## TiSiC2 (R3m)
PBEsol results
softest optical mode frequency at q = 0 (negative if unstable): 163.6 cm^-1